{"compound": "CaLa4Te5", "space_group": "I4/m", "method": "r2SCAN+rVV10", "reflectance trough wavelength [nm]": 510, "reflectance at the dip [%]": 11}